At the DFT-LDA level, Ga2Ge2Te5 (space group P-3m1, No. 164) shows an atomic volume of 26 A^3/atom.